Computed values

formula & space group & case & method & result \\
\hline
As$_3$In$_4$Te & I$\bar{4}$2m & - & the bands' velocities (r²SCAN, with PBEsol's spin-orbit correction) & plasma energy in r2SCAN, with any correction for spin-orbit coupling 3.51 eV \\
Ca$_2$PRh$_3$ & R$\bar{3}$m & - & r2SCAN & resistivity at 300 K of a square wire 8 nm wide in r2SCAN, with any correction for spin-orbit coupling 46.2 μΩ cm; Drude lifetime of the electrons at 300 K in r2SCAN, with any correction for spin-orbit coupling 7.8 fs; phonon-limited resistivity at 77 K by Ziman's formula 5.99 μΩ cm; plasma energy in r2SCAN, with any correction for spin-orbit coupling 4.14 eV; rise of the phonon-limited resistivity with temperature at 300 K in r2SCAN, with any correction for spin-orbit coupling 0.360 % per K; ratio of the highest to the lowest resistivity by direction in r2SCAN, with any correction for spin-orbit coupling 1.09 \\
LiSrBi & Pnma & - & HSE06 & lattice thermal conductivity in its best direction at 300 K by the Boltzmann equation in HSE06 2.88 W/(m K) \\
FeMnO$_4$Si & Pnma & temperature: 300 & Boltzmann equation in r²SCAN+U & mean width of the phonons, as a share of their frequency, at 300 K by the Boltzmann equation in r2SCAN+U 3.49 %; share of the lattice thermal conductivity that is tunnelling between modes at 300 K by the Boltzmann equation in r2SCAN+U 15.17 % \\